r2SCAN ΔSCF predicts that a Ta atom (bonded to 1 C at 1.82 Å and 5 N at 2.14 to 2.67 Å; bonded to the added C; 0.3 Å outside the electrode's outer plane) at C on O's site (2.1 Å into the amorphous Al2O3 from the electrode's outer plane) in a stack of amorphous Al2O3 capacitor with TaN(001) electrodes and 4.8 excess O atoms per nm² (remark: atoms' shifts narrowly missed their lab check; one small model of the interface; the stack has a lower, rebuilt form) has a XPS binding-energy shift of Ta 4f from the same atom's defect-free value of -1.39 eV.

PBEsol ΔSCF on r2SCAN geometries gives a Ta–vacancy defect pair (Ta_Hf–Va_Hf) in ordered Hf0.5Zr0.5O2 [Pc] (polar orthorhombic phase, Hf and Zr in alternate (001) planes, charge -3, atom: Ta with 7 O at 1.97 to 2.19 Å, part of the defect) (remark: such values missed their lab check, which had only other elements; the frozen core may make Ta's shifts 10 to 20% too large) a Ta 4f core-level binding energy shift relative to substitutional Ta on the Hf site in charge state +1 of -0.78 eV.